First-principles data

formula & system & method & remark & result \\
\hline
(-111)-oriented monoclinic HfO2 after surface hydroxylation (2.3 × 10¹⁴ terminal and 2.3 × 10¹⁴ bridging OH groups/cm²) & Hf atom (in ClHHfO; bonded to O and Cl, and to 2 O of the surface) of the adsorbed product of the step (O)2HfCl2* + H2O → (O)2HfCl(OH)* + HCl (earlier: HfCl4 binds at O-H and loses Cl as HCl, then the grafted group loses Cl as HCl to another O-H), adsorbate coverage of 0.76 per nm² & HSE06 ΔSCF on r2SCAN+rVV10 geometries & its lab check passed, but had no case like this; the product may have lower forms; less sure for a transition metal in a compound & Hf 4f7/2 chemical shift referenced to the substrate's own Hf 4f7/2 line 0.47 eV \\
low-cristobalite SiO2 (101) facet terminated by single silanols at 4.9/nm² & Hf atom (in C6H17HfN2O2; bonded to 2 N and 2 O, and to 2 O of the surface) of the adsorbed product of the step O-Hf(NEtMe)3* + H2O2 → O-Hf(NEtMe)2(OOH)* + HNEtMe (earlier: Hf(NEtMe)4 binds at O-H and loses NEtMe as HNEtMe), adsorbate coverage of 0.61 per nm² & PBEsol ΔSCF on r2SCAN+rVV10 geometries & not checked against measurements; the product may have lower forms; less sure for a transition metal in a compound & Hf 4f7/2 XPS chemical shift vs. Hf bonded to 4 N in TEMAHf vapor 1.01 eV \\
OH/H-terminated Si(100)-(2×1) (one of each per dimer, all OH on the same side of the dimer row) & Hf atom (in C12H33HfN4; bonded to 4 N, and to O of the surface) of reacted Hf(NEtMe)4 (turned into C12H33HfN4 (with H from the slab, on O)), adsorbate coverage of 0.42 per nm² & r2SCAN ΔSCF on r2SCAN+rVV10 geometries & not checked against measurements; other products may be lower; less sure, as electrons probably drifted into a level that the hole pulls down; less sure for a transition metal in a compound & Hf 4f7/2 XPS chemical shift vs. Hf bonded to 4 N in TEMAHf vapor -0.09 eV; final-state (screening) part of the Hf 4f7/2 shift (relative to Hf bonded to 4 N in gaseous Hf(NEtMe)4) -1.01 eV \\
adsorbate-free CoSi2(111) cut to expose an intact Si-Co-Si sandwich layer & Hf atom (bonded to 4 Cl, and to Co and 2 Si of the surface) of intact adsorbed HfCl4, adsorbate coverage of 0.91 per nm² & PBEsol ΔSCF on r2SCAN+rVV10 geometries & not checked against measurements; at best metastable, as a reacted form is lower; less sure for a transition metal in a compound & work-function-corrected Hf 4f7/2 binding energy shift vs. Hf with 4 bonded Cl neighbours in HfCl4 vapour (Φ of the adsorbate-free surface added) -2.89 eV \\